| crystal | symmetry | method | remark | result |
|---|---|---|---|---|
| L12 VRh3 | - | PET-OMat-S (machine-learned potential) | - | shear modulus (VRH average) 151.7 GPa; Young's modulus (Voigt–Reuss–Hill average) 377.2 GPa; elastic tensor component C11 388.0 GPa; elastic tensor component C12 173.7 GPa; elastic tensor component C44 191.4 GPa; polycrystalline Poisson's ratio ν (Hill average) 0.244 |
| triclinic As1 Ge1 P1 Pb1 Sn1 | #1 | PET-MAD-S 1.6 (machine-learned potential) | - | shear modulus (VRH average) 12.87 GPa; Young's modulus (Voigt–Reuss–Hill average) 35.21 GPa; polycrystalline Poisson's ratio ν (Hill average) 0.368; v_L (polycrystal) 3.150 km/s; polycrystalline shear wave velocity 1.439 km/s; Θ_D (elastic) 161.0 K |
| ScInGaAlS6 | R3 | SevenNet-0+D3(BJ) (machine-learned potential) | - | shear modulus (VRH average) 26.82 GPa; Young's modulus (Voigt–Reuss–Hill average) 70.97 GPa; elastic tensor component C11 114.1 GPa; elastic tensor component C12 58.81 GPa; elastic tensor component C13 39.24 GPa; elastic tensor component C33 102.8 GPa |
| trigonal Al8 As3 P4 Sb1 | #156 | MACE-MPA-0 (machine-learned potential) | - | shear modulus (VRH average) 35.12 GPa; Young's modulus (Voigt–Reuss–Hill average) 92.32 GPa; elastic tensor component C11 128.7 GPa; elastic tensor component C12 62.76 GPa; elastic tensor component C13 52.17 GPa; elastic tensor component C33 155.2 GPa |
| monoclinic Al3 Cd2 Ga1 S8 | #5 | PET-MAD-S 1.6 (machine-learned potential) | - | shear modulus (VRH average) 23.69 GPa; Young's modulus (Voigt–Reuss–Hill average) 60.20 GPa; polycrystalline Poisson's ratio ν (Hill average) 0.271; v_L (polycrystal) 4.785 km/s; polycrystalline shear wave velocity 2.683 km/s; Θ_D (elastic) 313.6 K |
| orthorhombic La1 Ni4 Si4 Y1 | #65 | PET-OMat-S (machine-learned potential) | - | shear modulus (VRH average) 64.44 GPa; Young's modulus (Voigt–Reuss–Hill average) 165.2 GPa; polycrystalline Poisson's ratio ν (Hill average) 0.282; v_L (polycrystal) 5.896 km/s; polycrystalline shear wave velocity 3.250 km/s; Θ_D (elastic) 431.1 K |
| Ta3Mn8Cd | P3m1 | MACE-MPA-0 (machine-learned potential) | - | shear modulus (VRH average) 65.80 GPa; Young's modulus (Voigt–Reuss–Hill average) 177.6 GPa; elastic tensor component C11 288.9 GPa; elastic tensor component C12 157.4 GPa; elastic tensor component C13 143.6 GPa; elastic tensor component C33 299.2 GPa |
| orthorhombic Ir1 Sb1 Ta5 V1 | #25 | SevenNet-l3i5 (machine-learned potential) | - | shear modulus (VRH average) 47.18 GPa; Young's modulus (Voigt–Reuss–Hill average) 130.8 GPa; polycrystalline Poisson's ratio ν (Hill average) 0.387; v_L (polycrystal) 4.121 km/s; polycrystalline shear wave velocity 1.772 km/s; Θ_D (elastic) 229.4 K |
| tetragonal C2 Ca1 Co1 Ni1 | #119 | PET-OMat-S (machine-learned potential) | - | shear modulus (VRH average) 55.44 GPa; Young's modulus (Voigt–Reuss–Hill average) 143.6 GPa; elastic tensor component C11 279.5 GPa; elastic tensor component C12 72.87 GPa; elastic tensor component C13 58.30 GPa; elastic tensor component C33 155.8 GPa |
| Mg2LaBiO6 | R3 | MACE-MPA-0 (machine-learned potential) | - | shear modulus (VRH average) 52.49 GPa; Young's modulus (Voigt–Reuss–Hill average) 134.2 GPa; elastic tensor component C11 202.2 GPa; elastic tensor component C12 88.33 GPa; elastic tensor component C13 55.48 GPa; elastic tensor component C33 136.1 GPa |
| rhombohedral Au4 B1 | #166 | PET-OMAD-S (machine-learned potential) | - | shear modulus (VRH average) 23.71 GPa; Young's modulus (Voigt–Reuss–Hill average) 67.57 GPa; elastic tensor component C11 176.1 GPa; elastic tensor component C12 144.4 GPa; elastic tensor component C13 120.2 GPa; elastic tensor component C33 235.0 GPa |
| monoclinic As4 Cl4 S2 Se1 Te1 | #8 | PET-OMat-S+D3(BJ) (machine-learned potential) | doubtful: it relaxed to a cell whose proportions differ from the given one's by over 8% | shear modulus (VRH average) 14.25 GPa; Young's modulus (Voigt–Reuss–Hill average) 36.21 GPa; polycrystalline Poisson's ratio ν (Hill average) 0.270 |